Calculations on Rb4H3Cl (Cmmm) with r²SCAN+rVV10 yield an E(VB) − E(VB−1) of 0.37 eV.
With r²SCAN, we obtain for BiKO₄Ra (I4mm) an E(VB) − E(VB−1) of 0.00 eV.
With r²SCAN, we obtain for KHC₄O₄Cl₂ (P1) an E(VB) − E(VB−1) of 0.13 eV.
With r²SCAN, we obtain for Li2Rh2GeO6 (C2/m) an E(VB) − E(VB−1) of 0.16 eV.
Calculations on Ra2MgTeO6 (Fm-3m) with r²SCAN yield an E(VB) − E(VB−1) of 0.00 eV.
Calculations on SrAl4Sb2O12 (I4/m) with r²SCAN yield an E(VB) − E(VB−1) of 0.30 eV.
Calculations on Rb3In3SnO8 (R-3m) with r²SCAN yield an E(VB) − E(VB−1) of 0.00 eV.
With r²SCAN+rVV10, we obtain for SiOF2 (Pnna) an E(VB) − E(VB−1) of 0.00 eV.
With r²SCAN, we obtain for MgIn2F8 (C2/m) an E(VB) − E(VB−1) of 0.04 eV.
With r²SCAN, we obtain for Ca₅Nb₄O₁₅ (P3̄m1) an E(VB) − E(VB−1) of 0.00 eV.
With r²SCAN+rVV10, we obtain for RbLiPr2S4 (Cmcm) an E(VB) − E(VB−1) of 0.00 eV.
Calculations on CaGeLi₂Se₄ (I4̄2m) with r²SCAN yield an E(VB) − E(VB−1) of 0.39 eV.
Calculations on C₄H₈Cl₂N₈Zn (P1̄) with r²SCAN+rVV10 yield an E(VB) − E(VB−1) of 0.02 eV.
Calculations on Cl₆Hg₂PaTl (Fm3̄m) with r²SCAN+rVV10 yield an E(VB) − E(VB−1) of 0.00 eV.
Calculations on Na6U2Mo4O21 (P-1) with r²SCAN yield an E(VB) − E(VB−1) of 0.09 eV.
With r²SCAN+rVV10, we obtain for C₄H₁₀N₈O₆Sr (P1̄) an E(VB) − E(VB−1) of 0.10 eV.
Calculations on Br₆CsSb (C2/m) with r²SCAN+rVV10 yield an E(VB) − E(VB−1) of 0.13 eV.
Calculations on GeIn₂Li₂S₆ (Cc) with r²SCAN yield an E(VB) − E(VB−1) of 0.00 eV.
Calculations on O₃SZn₄ (I4̄2m) with r²SCAN yield an E(VB) − E(VB−1) of 0.00 eV.
Calculations on O₁₂Pm₆W (R3̄) with r²SCAN yield an E(VB) − E(VB−1) of 0.00 eV.
Calculations on Ta(NH3)3F5 (P21/c) with r²SCAN+rVV10 yield an E(VB) − E(VB−1) of 0.00 eV.
With r²SCAN, we obtain for BaHgO₇P₂ (P1̄) an E(VB) − E(VB−1) of 0.01 eV.
Calculations on MgS₆Sn₂Tl₂ (C2/m) with r²SCAN+rVV10 yield an E(VB) − E(VB−1) of 0.72 eV.
With r²SCAN+rVV10, we obtain for CdLaRbS₃ (Cmcm) an E(VB) − E(VB−1) of 0.00 eV.
With r²SCAN+rVV10, we obtain for C₁₈H₂₀O (P1̄) an E(VB) − E(VB−1) of 0.13 eV.
With r²SCAN+rVV10, we obtain for AtBiRaSr (R3m) an E(VB) − E(VB−1) of 0.00 eV.
With r²SCAN+rVV10, we obtain for C7H3Br2N (C2/m) an E(VB) − E(VB−1) of 0.00 eV.
With r²SCAN+rVV10, we obtain for HgK₂Se₄Zn₂ (C2/m) an E(VB) − E(VB−1) of 0.80 eV.
With r²SCAN+rVV10, we obtain for AgAlBr4 (P-42c) an E(VB) − E(VB−1) of 0.04 eV.
With r²SCAN, we obtain for Tl2PaTaO8 (Cmmm) an E(VB) − E(VB−1) of 0.06 eV.
With r²SCAN, we obtain for Na₂O₄TiZn (I4̄) an E(VB) − E(VB−1) of 0.10 eV.
Calculations on B₃FO₁₀Pb₆ (Pbcm) with r²SCAN yield an E(VB) − E(VB−1) of 0.00 eV.